Computed values

crystal	space group	case	functional	electronic DOS in a window of about ±0.2 eV centered on the Fermi energy [states/eV per atom]
monoclinic S4SnW	C2/m, monoclinic	2D slab, 2 ML	DFT (LDA)	0.357